Simulation summary

## orthorhombic SrAu₂Sb in Cmcm
r²SCAN results
ΔHf: -0.65 eV/atom

## rhombohedral Tl₃NbSe₃S in R3m
r2SCAN+rVV10 results
ΔHf: -0.70 eV/atom